amorphous InGaO_x (In/Ga = 1/2), H atom (of a hydroxyl; nearest O at 0.979 and 2.14 Å; its O has Ga at 1.90 Å (which has 4 O), Ga at 1.94 Å (4 O)) at interstitial H (charge +1; as a hydroxyl; nearest metals Ga at 2.4 Å, Ga at 2.4 Å, Ga at 3.0 Å, Ga at 3.1 Å and In at 3.4 Å); LAK on r2SCAN geometries (remark: such values missed their lab check, which had only other elements; a learned potential made the glass); nuclear quadrupole coupling constant C_Q of ²H 0.254 MHz; asymmetry parameter of the nuclear quadrupole interaction 0.13
amorphous multicomponent oxide with In, Ga and Zn cations in a mole ratio of 5:1:3, H atom (of a hydroxyl; nearest O at 0.985 and 2.30 Å; its O has In at 2.19 Å (which has 6 O), In at 2.32 Å (5 O), In at 2.41 Å (6 O); H at 1.59 Å) at two interstitial H from a split H2 (charge 0; as one H on metal and a hydroxyl; the metals nearest to either H are Zn at 1.7 Å, Zn at 2.0 Å, In at 2.5 Å, In at 2.6 Å and In at 2.6 Å); DFT-r2SCAN (remark: such values missed their lab check, which had only other elements; a learned potential made the glass); nuclear quadrupole coupling constant C_Q of ²H 0.239 MHz; asymmetry parameter of the nuclear quadrupole interaction 0.04
amorphous InGaO_x (In/Ga = 1/5), H atom (of a hydroxyl; nearest O at 0.987 and 1.87 Å; its O has Ga at 2.03 Å (which has 3 O), Ga at 2.05 Å (5 O), Ga at 2.18 Å (5 O)) at interstitial H (charge -1; as a hydroxyl; nearest metals Ga at 2.5 Å, Ga at 2.5 Å, Ga at 2.6 Å, Ga at 2.6 Å and Ga at 3.0 Å); HSE06 on r2SCAN geometries (remark: such values missed their lab check, which had only other elements; a learned potential made the glass; metals trap two of the electrons, and in HSE06 such forms are almost never as stable as charge +1); nuclear quadrupole coupling constant C_Q of ²H 0.230 MHz; asymmetry parameter of the nuclear quadrupole interaction 0.02
amorphous multicomponent oxide with In, Ga and Zn cations in a mole ratio of 1:1:2, H atom (of a hydroxyl; nearest O at 0.986 and 1.67 Å; its O has Zn at 2.00 Å (which has 4 O), Zn at 2.03 Å (4 O), Zn at 2.11 Å (4 O)) at interstitial H (charge -1; as a hydroxyl; nearest metals Zn at 2.4 Å, Zn at 2.5 Å, Zn at 2.5 Å, Ga at 2.5 Å and Zn at 2.9 Å); DFT-r2SCAN (remark: such values missed their lab check, which had only other elements; a learned potential made the glass; it may ionize in a larger cell; metals trap two of the electrons, and in HSE06 such forms are almost never as stable as charge +1); nuclear quadrupole coupling constant C_Q of ²H 0.222 MHz; asymmetry parameter of the nuclear quadrupole interaction 0.04
amorphous multicomponent oxide with In, Ga and Zn cations in a mole ratio of 4:1:1, H atom (of a hydroxyl; nearest O at 0.970 and 2.46 Å; its O has Ga at 1.91 Å (which has 4 O), In at 2.28 Å (5 O), In at 2.61 Å (6 O)) at interstitial H (charge -1; as a hydroxyl; nearest metals Ga at 2.4 Å, In at 2.7 Å, In at 2.7 Å, In at 2.9 Å and In at 3.1 Å); DFT-r2SCAN (remark: such values missed their lab check, which had only other elements; a learned potential made the glass; metals trap two of the electrons, and in HSE06 such forms are almost never as stable as charge +1; includes a lasting rearrangement of the glass); nuclear quadrupole coupling constant C_Q of ²H 0.293 MHz; asymmetry parameter of the nuclear quadrupole interaction 0.05
amorphous Ga-Zn oxide (Ga:Zn = 1:5), H atom (of a hydroxyl; nearest O at 1.012 and 1.61 Å; its O has Ga at 1.90 Å (which has 4 O), Zn at 2.08 Å (4 O), Zn at 2.26 Å (5 O)) at interstitial H (charge +1; as a hydroxyl; nearest metals Ga at 2.4 Å, Zn at 2.4 Å, Zn at 2.5 Å, Ga at 2.6 Å and Zn at 2.7 Å); HSE06 on r2SCAN geometries (remark: such values missed their lab check, which had only other elements; a learned potential made the glass); nuclear quadrupole coupling constant C_Q of ²H 0.165 MHz; asymmetry parameter of the nuclear quadrupole interaction 0.07
amorphous GaZnO_x (Ga/Zn = 1/1), H atom (neighbours Zn at 1.62 Å (which has 3 O), Zn at 1.73 Å (4 O); nearest O at 2.57 and 2.67 Å) at an O vacancy with one H 2.2 Å away (charge -1; as H on metal; the missing O was bonded to 2 Ga and 2 Zn; the metals nearest to the vacant site are Ga at 1.4 Å, Ga at 1.6 Å, Zn at 2.1 Å, Zn at 2.6 Å and Zn at 2.7 Å); DFT-r2SCAN (remark: such values missed their lab check, which had only other elements; a learned potential made the glass; metals trap two of the electrons); nuclear quadrupole coupling constant C_Q of ²H 0.085 MHz; asymmetry parameter of the nuclear quadrupole interaction 0.09
amorphous Ga-Zn oxide (Ga:Zn = 2:1), H atom (neighbours Ga at 1.60 Å (which has 4 O), Zn at 1.79 Å (3 O); nearest O at 2.38 and 2.43 Å) at an O vacancy holding two H (charge 0; as two H on metals; the missing O was bonded to 2 Ga and 2 Zn; nearest metals Zn at 1.7 Å, Ga at 2.0 Å, Ga at 2.2 Å, Zn at 2.4 Å and Zn at 3.5 Å); LAK on r2SCAN geometries (remark: such values missed their lab check, which had only other elements; a learned potential made the glass); nuclear quadrupole coupling constant C_Q of ²H 0.093 MHz; asymmetry parameter of the nuclear quadrupole interaction 0.03
amorphous multicomponent oxide with In, Ga and Zn cations in a mole ratio of 2:3:1, H atom (of a hydroxyl; nearest O at 1.008 and 1.54 Å; its O has Ga at 2.03 Å (which has 6 O), Zn at 2.12 Å (5 O), In at 2.20 Å (6 O)) at interstitial H (charge -1; as a hydroxyl; nearest metals Zn at 2.3 Å, Zn at 2.4 Å, In at 2.6 Å, Ga at 2.6 Å and Ga at 2.7 Å); HSE06 on r2SCAN geometries (remark: such values missed their lab check, which had only other elements; a learned potential made the glass; metals trap two of the electrons, and in HSE06 such forms are almost never as stable as charge +1; includes a lasting rearrangement of the glass); nuclear quadrupole coupling constant C_Q of ²H 0.170 MHz; asymmetry parameter of the nuclear quadrupole interaction 0.07
amorphous InZnO_x (In/Zn = 5/1), H atom (of a hydroxyl; nearest O at 0.978 and 2.13 Å; its O has In at 2.05 Å (which has 4 O), In at 2.18 Å (6 O)) at interstitial H (charge -1; as a hydroxyl; nearest metals In at 2.7 Å, In at 2.7 Å, In at 2.9 Å, In at 3.3 Å and In at 3.3 Å); DFT-r2SCAN (remark: such values missed their lab check, which had only other elements; a learned potential made the glass; metals trap two of the electrons, and in HSE06 such forms are almost never as stable as charge +1; includes a lasting rearrangement of the glass); nuclear quadrupole coupling constant C_Q of ²H 0.260 MHz; asymmetry parameter of the nuclear quadrupole interaction 0.07
amorphous In-Ga-Zn oxide (In:Ga:Zn = 3:1:1), H atom (of a hydroxyl; nearest O at 0.975 and 1.97 Å; its O has Ga at 1.88 Å (which has 4 O), Ga at 2.02 Å (5 O)) at interstitial H (charge -1; as a hydroxyl; nearest metals Ga at 2.4 Å, Ga at 2.4 Å, In at 3.0 Å, In at 3.0 Å and Zn at 3.3 Å); HSE06 on r2SCAN geometries (remark: such values missed their lab check, which had only other elements; a learned potential made the glass; metals trap two of the electrons, and in HSE06 such forms are almost never as stable as charge +1; includes a lasting rearrangement of the glass); nuclear quadrupole coupling constant C_Q of ²H 0.262 MHz; asymmetry parameter of the nuclear quadrupole interaction 0.10
amorphous multicomponent oxide with In, Ga and Zn cations in a mole ratio of 5:1:6, H atom (of a hydroxyl; nearest O at 0.972 and 2.47 Å; its O has Zn at 2.02 Å (which has 4 O), In at 2.12 Å (5 O), In at 2.37 Å (6 O); H at 1.73 Å) at two interstitial H from a split H2 (charge 0; as one H on metal and a hydroxyl; the metals nearest to either H are Zn at 1.7 Å, Zn at 1.8 Å, In at 2.7 Å, Zn at 2.7 Å and Zn at 2.7 Å); DFT-r2SCAN (remark: such values missed their lab check, which had only other elements; a learned potential made the glass); nuclear quadrupole coupling constant C_Q of ²H 0.279 MHz; asymmetry parameter of the nuclear quadrupole interaction 0.01
amorphous In-Ga-Zn oxide (In:Ga:Zn = 2:1:3), H atom (neighbours Zn at 1.54 Å (which has 3 O), In at 2.20 Å (5 O); nearest O at 2.34 and 2.42 Å) at an O vacancy with one H 3.6 Å away (charge -1; as H on metal; the missing O was bonded to 1 In, 2 Ga and 1 Zn; the metals nearest to the vacant site are Ga at 1.3 Å, In at 1.7 Å, Zn at 2.7 Å, Ga at 3.1 Å and Zn at 3.3 Å); LAK on r2SCAN geometries (remark: such values missed their lab check, which had only other elements; a learned potential made the glass; metals trap two of the electrons, and in HSE06 such forms are almost never as stable as charge +1); nuclear quadrupole coupling constant C_Q of ²H 0.070 MHz; asymmetry parameter of the nuclear quadrupole interaction 0.24
amorphous GaZnO_x (Ga/Zn = 5/1), H atom (neighbours Ga at 1.58 Å (which has 3 O), Zn at 1.85 Å (4 O); nearest O at 2.45 and 2.61 Å) at interstitial H (charge -1; as H on metal; nearest metals Ga at 1.6 Å, Zn at 1.9 Å, Ga at 3.0 Å, Ga at 3.2 Å and Ga at 3.2 Å); DFT-r2SCAN (remark: such values missed their lab check, which had only other elements; a learned potential made the glass; usually not the lowest form at this charge); nuclear quadrupole coupling constant C_Q of ²H 0.083 MHz; asymmetry parameter of the nuclear quadrupole interaction 0.16
amorphous InGaO_x (In/Ga = 1/1), H atom (of a hydroxyl; nearest O at 0.975 and 2.02 Å; its O has Ga at 2.10 Å (which has 5 O), In at 2.19 Å (6 O), In at 2.28 Å (6 O)) at interstitial H (charge +1; as a hydroxyl; nearest metals In at 2.5 Å, Ga at 2.7 Å, In at 2.7 Å, In at 2.8 Å and Ga at 2.9 Å); HSE06 on r2SCAN geometries (remark: such values missed their lab check, which had only other elements; a learned potential made the glass); nuclear quadrupole coupling constant C_Q of ²H 0.265 MHz; asymmetry parameter of the nuclear quadrupole interaction 0.01
InGaZnO4 in the amorphous phase, H atom (neighbours Zn at 1.77 Å (which has 4 O), In at 1.85 Å (4 O); nearest O at 2.45 and 2.54 Å) at an O vacancy holding one H (charge -1; as H on metal; the missing O was bonded to 2 In, 1 Ga and 1 Zn; nearest metals In at 1.8 Å, Zn at 1.9 Å, Ga at 2.3 Å, In at 2.6 Å and Zn at 3.0 Å); HSE06 on r2SCAN geometries (remark: such values missed their lab check, which had only other elements; a learned potential made the glass; it may ionize in a larger cell; metals trap two of the electrons, and in HSE06 such forms are almost never as stable as charge +1); nuclear quadrupole coupling constant C_Q of ²H 0.040 MHz; asymmetry parameter of the nuclear quadrupole interaction 0.85
amorphous multicomponent oxide with In, Ga and Zn cations in a mole ratio of 1:4:1, H atom (neighbours Zn at 1.72 Å (which has 3 O), Zn at 1.73 Å (3 O), In at 2.36 Å (5 O); nearest O at 2.63 and 2.69 Å) at an O vacancy holding two H (charge 0; as two H on metals; the missing O was bonded to 1 In, 1 Ga and 2 Zn; nearest metals Zn at 1.9 Å, Zn at 2.0 Å, In at 2.2 Å, Ga at 2.3 Å and Ga at 3.6 Å); DFT-r2SCAN (remark: such values missed their lab check, which had only other elements; a learned potential made the glass; includes a lasting rearrangement of the glass); nuclear quadrupole coupling constant C_Q of ²H -0.040 MHz; asymmetry parameter of the nuclear quadrupole interaction 0.54
amorphous multicomponent oxide with In, Ga and Zn cations in a mole ratio of 1:3:6, H atom (neighbours Zn at 1.62 Å (which has 3 O), Zn at 1.83 Å (4 O); nearest O at 2.60 and 2.64 Å) at interstitial H (charge -1; as H on metal; nearest metals Zn at 1.6 Å, Zn at 1.8 Å, Ga at 2.5 Å, Zn at 3.1 Å and Zn at 3.3 Å); DFT-r2SCAN (remark: such values missed their lab check, which had only other elements; a learned potential made the glass; usually not the lowest form at this charge); nuclear quadrupole coupling constant C_Q of ²H 0.047 MHz; asymmetry parameter of the nuclear quadrupole interaction 0.76
amorphous GaZnO_x (Ga/Zn = 1/2), H atom (neighbours Zn at 1.62 Å (which has 3 O), Zn at 1.85 Å (4 O); nearest O at 2.64 and 2.67 Å) at an O vacancy with one H 2.8 Å away (charge -1; as H on metal; the missing O was bonded to 3 Ga; the metals nearest to the vacant site are Ga at 1.5 Å, Ga at 1.6 Å, Ga at 2.5 Å, Zn at 3.3 Å and Zn at 3.7 Å); DFT-r2SCAN (remark: such values missed their lab check, which had only other elements; a learned potential made the glass; metals trap two of the electrons, and in HSE06 such forms are almost never as stable as charge +1); nuclear quadrupole coupling constant C_Q of ²H 0.047 MHz; asymmetry parameter of the nuclear quadrupole interaction 0.61
amorphous multicomponent oxide with In, Ga and Zn cations in a mole ratio of 1:2:1, H atom (of a hydroxyl; nearest O at 0.970 and 2.20 Å; its O has Ga at 1.93 Å (which has 5 O), Ga at 1.93 Å (4 O)) at interstitial H (charge +1; as a hydroxyl; nearest metals Ga at 2.5 Å, Ga at 2.5 Å, Zn at 2.9 Å, In at 3.0 Å and In at 4.0 Å); HSE06 on r2SCAN geometries (remark: such values missed their lab check, which had only other elements; a learned potential made the glass; includes a lasting rearrangement of the glass); nuclear quadrupole coupling constant C_Q of ²H 0.283 MHz; asymmetry parameter of the nuclear quadrupole interaction 0.09
amorphous multicomponent oxide with In, Ga and Zn cations in a mole ratio of 3:2:1, H atom (neighbours Ga at 1.53 Å (which has 3 O); nearest O at 2.54 and 2.67 Å) at an O vacancy with two H 2.1 and 4.1 Å away (charge +2; as one H on metal and a hydroxyl; the missing O was bonded to 1 In and 2 Ga; the metals nearest to the vacant site are Ga at 2.4 Å, In at 2.5 Å, Ga at 2.6 Å, In at 3.2 Å and In at 3.3 Å); HSE06 on r2SCAN geometries (remark: such values missed their lab check, which had only other elements; a learned potential made the glass); nuclear quadrupole coupling constant C_Q of ²H 0.090 MHz; asymmetry parameter of the nuclear quadrupole interaction 0.02
amorphous InZnO_x (In/Zn = 1/2), H atom (of a hydroxyl; nearest O at 0.980 and 1.80 Å; its O has Zn at 1.99 Å (which has 4 O), In at 2.23 Å (6 O), In at 2.35 Å (5 O)) at interstitial H (charge -1; as a hydroxyl; nearest metals Zn at 2.2 Å, Zn at 2.2 Å, Zn at 2.6 Å, In at 2.7 Å and In at 2.9 Å); HSE06 on r2SCAN geometries (remark: such values missed their lab check, which had only other elements; a learned potential made the glass; it may ionize in a larger cell; metals trap two of the electrons, and in HSE06 such forms are almost never as stable as charge +1); nuclear quadrupole coupling constant C_Q of ²H 0.242 MHz; asymmetry parameter of the nuclear quadrupole interaction 0.09
amorphous In-Ga oxide (In:Ga = 2:1), H atom (neighbours Ga at 1.83 Å (which has 5 O), In at 1.84 Å (4 O); nearest O at 2.66 and 2.67 Å) at an O vacancy holding one H (charge +1; as H on metal; the missing O was bonded to 2 In and 1 Ga; nearest metals In at 1.9 Å, Ga at 2.0 Å, In at 2.5 Å, In at 3.4 Å and In at 3.4 Å); LAK on r2SCAN geometries (remark: such values missed their lab check, which had only other elements; a learned potential made the glass); nuclear quadrupole coupling constant C_Q of ²H 0.058 MHz; asymmetry parameter of the nuclear quadrupole interaction 0.19
amorphous multicomponent oxide with In, Ga and Zn cations in a mole ratio of 2:1:1, H atom (of a hydroxyl; nearest O at 0.973 and 1.95 Å; its O has Zn at 2.02 Å (which has 4 O), In at 2.11 Å (6 O)) at interstitial H (charge -1; as a hydroxyl; nearest metals Zn at 2.6 Å, Ga at 2.7 Å, In at 2.7 Å, In at 2.7 Å and Zn at 3.1 Å); HSE06 on r2SCAN geometries (remark: such values missed their lab check, which had only other elements; a learned potential made the glass; it may ionize in a larger cell; metals trap two of the electrons, and in HSE06 such forms are almost never as stable as charge +1); nuclear quadrupole coupling constant C_Q of ²H 0.267 MHz; asymmetry parameter of the nuclear quadrupole interaction 0.05
In2O3 in the amorphous phase, H atom (of a hydroxyl; nearest O at 0.985 and 1.82 Å; its O has In at 2.27 Å (which has 5 O), In at 2.30 Å (4 O), In at 2.31 Å (5 O)) at an O vacancy holding two H (charge +2; as one H on metal and a hydroxyl; the missing O was bonded to 3 In; nearest metals In at 2.2 Å, In at 2.3 Å, In at 2.4 Å, In at 3.2 Å and In at 3.2 Å); LAK on r2SCAN geometries (remark: such values missed their lab check, which had only other elements; a learned potential made the glass); nuclear quadrupole coupling constant C_Q of ²H 0.230 MHz; asymmetry parameter of the nuclear quadrupole interaction 0.07
amorphous multicomponent oxide with In, Ga and Zn cations in a mole ratio of 1:3:2, H atom (neighbours Ga at 1.55 Å (which has 3 O); nearest O at 2.32 and 2.51 Å) at interstitial H (charge -1; as H on metal; nearest metals Ga at 1.6 Å, Zn at 2.3 Å, Zn at 2.4 Å, Ga at 2.7 Å and Zn at 3.1 Å); DFT-r2SCAN (remark: such values missed their lab check, which had only other elements; a learned potential made the glass; usually not the lowest form at this charge); nuclear quadrupole coupling constant C_Q of ²H 0.076 MHz; asymmetry parameter of the nuclear quadrupole interaction 0.04
amorphous InZnO_x (In/Zn = 1/1), H atom (neighbours In at 1.76 Å (which has 4 O), In at 2.44 Å (5 O); nearest O at 2.39 and 2.53 Å) at an O vacancy with one H 4.2 Å away (charge +1; as H on metal; the missing O was bonded to 3 In and 1 Zn; the metals nearest to the vacant site are In at 2.0 Å, In at 2.3 Å, In at 2.5 Å, Zn at 2.6 Å and Zn at 2.6 Å); HSE06 on r2SCAN geometries (remark: such values missed their lab check, which had only other elements; a learned potential made the glass); nuclear quadrupole coupling constant C_Q of ²H 0.059 MHz; asymmetry parameter of the nuclear quadrupole interaction 0.07
amorphous multicomponent oxide with In, Ga and Zn cations in a mole ratio of 10:1:1, H atom (neighbours In at 1.73 Å (which has 4 O); nearest O at 2.69 and 2.83 Å) at an O vacancy holding two H (charge 0; as two H on metals; the missing O was bonded to 3 In and 1 Ga; nearest metals Ga at 1.8 Å, In at 2.3 Å, In at 2.4 Å, In at 2.5 Å and In at 3.6 Å); HSE06 on r2SCAN geometries (remark: such values missed their lab check, which had only other elements; a learned potential made the glass; includes a lasting rearrangement of the glass); nuclear quadrupole coupling constant C_Q of ²H 0.059 MHz; asymmetry parameter of the nuclear quadrupole interaction 0.02
amorphous InZnO_x (In/Zn = 1/5), H atom (of a hydroxyl; nearest O at 1.024 and 1.54 Å; its O has Zn at 1.99 Å (which has 4 O), Zn at 2.04 Å (4 O), Zn at 2.16 Å (5 O)) at interstitial H (charge +1; as a hydroxyl; nearest metals Zn at 2.2 Å, Zn at 2.4 Å, Zn at 2.5 Å, Zn at 2.6 Å and Zn at 3.0 Å); HSE06 on r2SCAN geometries (remark: such values missed their lab check, which had only other elements; a learned potential made the glass; includes a lasting rearrangement of the glass); nuclear quadrupole coupling constant C_Q of ²H 0.144 MHz; asymmetry parameter of the nuclear quadrupole interaction 0.09